[HSE06] In-on-Si substitutional defect near the amorphous SiO2/amorphous InGaZnO4 heterointerface, distance to interface 1 = 5.5 Å, in a-SiO2, O coordination number 4 (remark: one site in one model): total spin magnetic moment (q = 0) = 1 Bohr magnetons, shortest bond length of the In atom, to O, charge state 0 = 1.935 Å, IAO charge on the indium atom (q = 0) = 1.40 e, largest atomic Hirshfeld spin population, on O, charge state 0 = 0.63 Bohr magnetons
[HSE06] Si dangling bond (backed by two C and one O) with added H near the interface of SiO2 on 3C-SiC(001), 0.7 Å into the 3C-SiC from interface 1 (remark: one site in one model): total spin magnetic moment (q = 0) = 0.00 Bohr magnetons
[HSE06] an As vacancy near the interface of Al2O3 on In0.5Ga0.5As(110), 5.0 Å into the In0.5Ga0.5As from interface 1, the upper (110) face of In0.5Ga0.5As against Al2O3, at a site bonded to 2 Ga + 2 In (remark: one site in one model): total spin magnetic moment (q = +1) = 0.00 Bohr magnetons, shortest In–In internuclear distance across the vacancy with defect charge q = +1 = 3.14 Å
[HSE06] SiO2/Si(001) interface (model 2), Si dangling bond (backed by three Si, a model of the Pb1 centre) with added F near the interface, 1.1 Å from interface 2 on the Si side (remark: one site in one model): total spin magnetic moment (q = 0) = 0.00 Bohr magnetons, shortest bond length of the F atom, to Si, charge state 0 = 1.618 Å, IAO charge on the fluorine atom (q = 0) = -0.54 e